Simulation summary

hafnium vanadium oxide (HfVO₄) (I4̄m2), F₂₂₂ starting geometry | CHGNet 0.3.0 (machine-learned potential) | energy relative to the I-4m2 structure: 0.00 meV/atom
HfSnSe₂Te₂, two-dimensional crystal, in-plane uniaxial ε = +4%, ⊥ shortest lattice translation | DFT (PBEsol) (remark: doubtful) | work function: 5.62 eV
AgBr, sheet | hybrid DFT (HSE06) | calculated band gap: 3.01 eV
iridium nickel silicide (Ir₃Ni₂Si₁₀) (I4/mmm) | PET-OMat-S (machine-learned potential) | formation energy: -0.45 eV/atom